Calculated properties

rev-vdW-DF2 run on amorphous SiO2 with 4.1 OH per nm², band of the symmetric Si-C stretch of CH3 bonded to Si (mixed with the motion of the slab's own bonds; one mode per cell) at the reacting site after the step O-H* + SiMe3(OEt) → O-SiMe2(OEt)* + CH4, 1.5 nm² cell (remark: one small patch, and a learned potential made the glass; the product may have lower forms) finished: average length of the bonds undergoing the stretching vibration = 1.857 Å